Simulation summary

With optB88-vdW//r²SCAN+rVV10, we obtain for the reaction O-H* + Hf(NMe2)4 → O-Hf(NMe2)3* + HNMe2 (Hf(NMe2)4 = tetrakis(dimethylamido)hafnium) at a full inhibitor layer of benzotriazole (bound by benzotriazole + OH* → C6H4N3* + H2O; 4.2 per nm²) on OH-terminated amorphous HfO$_2$ (6.7 OH nm⁻²) (slab cell with a surface area of 1.19 nm²) (remark: not checked against measurements; a higher saddle may lie on the way; a surface atom is drawn up, over an unknown barrier; an unconfirmed saddle; one patch of a glass that a learned potential made) a TS energy relative to separated reactants of 2.12 eV, a barrier height measured from the adsorbed state of 3.20 eV and an E$_{TS}$(inhibited) − E$_{TS}$(uninhibited), each at its best site of 4.13 eV.

With r²SCAN+rVV10, we obtain for the reaction MoOCl4 → MoOCl3* + Cl* on amorphous SiO2 with 4.1 F per nm² (1.45 nm² cell) (remark: this method missed its lab check on barriers; one patch of a glass that a learned potential made; the slab has a lower form) a barrier height measured from the adsorbed state of 2.70 eV and a TS energy relative to separated reactants of 2.01 eV.

With r²SCAN+rVV10, we obtain for the reaction Si2Cl6 → SiCl3* + SiCl3* at a full inhibitor layer of butanethiol (bound by BuSH → C4H9S* + ½ H2; 5.6 per nm²) on bare TiN(100) surface (slab cell with a surface area of 1.78 nm²) (remark: not checked against measurements; from a constrained structure, not a true saddle; the inhibitors move aside, over an unknown barrier; the reference layer relaxed to a lower form) a TS energy relative to separated reactants of 5.87 eV, a barrier height measured from the adsorbed state of 6.24 eV and an E$_{TS}$(inhibited) − E$_{TS}$(uninhibited), each at its best site of 8.36 eV.

With transition-state theory on optB88-vdW//r²SCAN+rVV10, we obtain for the reaction MoF6 → MoF5* + F* on Ru(10$\bar{1}$0) (clean surface) (0.92 nm² supercell, gas pressure 10 Pa) (remark: r2SCAN+rVV10 missed its lab check on sticking probabilities; its electronic state is in doubt; r2SCAN+rVV10's magnetism here may be an artefact) an Arrhenius activation energy referenced to the adsorbed state at 250 °C of 0.17 eV, a base-10 logarithm of the unimolecular rate constant from the adsorbed state in s⁻¹ at 250 °C of 11.7, a log10 of the backward rate constant (s⁻¹) at 250 °C of 6.1 and a decadic logarithm of the reaction probability per incident molecule at 250 °C of 0.0.

With optB88-vdW//r²SCAN+rVV10, we obtain for the reaction MoCl5 → MoCl4* + Cl* at a full inhibitor layer of butanethiol (bound by BuSH → C4H9S* + ½ H2; 5.3 per nm²) on W(110) + (2×1)-O(3-fold hollow) at θ = 1/2 (slab cell with a surface area of 1.70 nm²) (remark: not checked against measurements; a higher saddle may lie on the way; an inhibitor lifts off the surface, over an unknown barrier; an unconfirmed saddle; includes a rearrangement of the surface; the adsorbed precursor is ionized, so this holds only at about one per cell; the inhibitors move aside, over an unknown barrier) a barrier height measured from the adsorbed state of 2.27 eV.

Calculations on tricarbonyl(trimethylenemethane)ruthenium adsorbed on a full inhibitor layer of thiophene (bound by thiophene → C4H3S* + ½ H2; 4.7 per nm²) on Cu(111) (clean surface) (slab cell with a surface area of 1.48 nm²) with rev-vdW-DF2//r²SCAN+rVV10 (remark: not checked against measurements) yield a non-dissociative adsorption energy (negative if bound) of -0.45 eV.